Simulation summary

PBEsol+DMFT gives tetragonal TiAu₂Ga [No. 123] a maximum long-time d-shell magnetic moment in the paramagnetic phase of 0.483 μ_B and a largest instantaneous d-electron local moment of 1.673 μ_B.

PBEsol+DMFT predicts that LuCu2O4 [I41/a] has a maximum long-time d-shell magnetic moment in the paramagnetic phase of 0.328 μ_B and a largest instantaneous d-electron local moment of 0.862 μ_B.

PBEsol+DMFT gives rhombohedral SrMnF₆ [No. 166] a maximum long-time d-shell magnetic moment in the paramagnetic phase of 2.943 μ_B and a largest instantaneous d-electron local moment of 3.095 μ_B.

PBEsol+DMFT predicts that silver-site mercury (site 2 of 2) in monoclinic Sc₃PdAg₃O₈ [No. 12] (1 in 6) has a maximum long-time d-shell magnetic moment in the paramagnetic phase of 0.422 μ_B and a largest instantaneous d-electron local moment of 1.153 μ_B.